{"compound": "Bi1 Pd1", "space_group": "P63/mmc", "system": "(0001) top surface, current along [11-20], single crystal with fully diffuse surfaces", "method": "r2SCAN + a Boltzmann size-effect model", "remark": "not checked against measurements; its bulk resistivity comes from a calculation that missed its lab check", "line resistivity at 295 K (5 nm CD, aspect ratio 1) [μΩ cm]": 31.5, "line resistivity at 295 K (10 nm CD, aspect ratio 1) [μΩ cm]": 20.7, "line resistivity at 295 K (20 nm CD, aspect ratio 1) [μΩ cm]": 15.4}
{"compound": "Ag5 Sr1", "space_group": "P6/mmm", "system": "(10-11) top surface, current along [-12-10], single crystal with fully diffuse surfaces", "method": "r2SCAN + a Boltzmann size-effect model", "remark": "not checked against measurements; its bulk resistivity comes from a calculation that missed its lab check", "line resistivity at 295 K (5 nm CD, aspect ratio 1) [μΩ cm]": 36.0, "line resistivity at 295 K (10 nm CD, aspect ratio 1) [μΩ cm]": 23.4, "line resistivity at 295 K (20 nm CD, aspect ratio 1) [μΩ cm]": 16.8}